PbHgSe2 (#115) by PET-OMAD-S (machine-learned potential) => frequency of the highest optical mode at Γ in the computed cell 153.9 1/cm, ΔE_mix vs. F-43m HgSe and F-43m PbSe 21.99 meV atom⁻¹
ThAgLiRb2O4 (#8) by r2SCAN+D3(BJ) => frequency of the highest optical mode at Γ in the computed cell 618.0 1/cm